Computed values

We ran hybrid DFT (HSE06) on a Ti vacancy in a stack of monoclinic HfO2(010) between TiN(001) electrodes with 7.5 more O per nm² (4.4 Å inside the electrode from interface 1, at a site bonded to 6 N, 9.4×10¹³ per cm²) (remark: one site in one model; far spins add noise; a hybrid's energy for a metal is a doubtful reference; not checked against measurements) and found that its formation energy at the electrode's Fermi level (against hcp Ti) is 3.56 eV.